DFT results

Formula, Symmetry, Case, Theory, Remark, ω_max(Γ) [cm⁻¹]
1T-tin diselenide, -, shear strain of +3% between the [112̄0] and [11̄00] directions, r²SCAN+D3(BJ), without LO-TO splitting, 251
RbOsF₆, No. 148, at the lattice parameters of KOsF₆, DFT-r2SCAN, without LO-TO splitting, 684